At the DFT-r2SCAN level, the (1 0 0) surface of SmCoGa5 (space group #123) (a half layer of Ga termination above SmCoGa2) shows an E<sub>surf</sub> of 1.27 J m⁻².

At the DFT-r2SCAN level, the (0001) facet of SnZnF<sub>6</sub> (space group R-3, rhombohedral) (terminated by half a plane of Zn over 3 F) shows an E<sub>surf</sub> of 0.70 J m⁻².